Simulation summary

At the r²SCAN ΔSCF level, a Ga atom (neighbours O at 1.82, 1.85 and 1.88 Å; H at 1.62 Å; nearest metal Zn at 2.96 Å; 1.62 Å from the defect) at an O vacancy holding two H (charge +2; as one H on metal and a hydroxyl; the missing O was bonded to 2 In, 1 Ga and 1 Zn; nearest metals Zn at 2.0 Å, Ga at 2.1 Å, In at 2.6 Å, In at 2.7 Å and Ga at 3.3 Å) in low-density a-InGaZnO4 model with ρ = 4.75 g·cm⁻³ (remark: not checked against measurements; a learned potential made the glass; without the cell's charged background, about 0.2 eV higher per unit of positive charge) shows a core-level Ga 2p binding-energy shift (relative to its element's mean in the defect-free film) of 0.19 eV.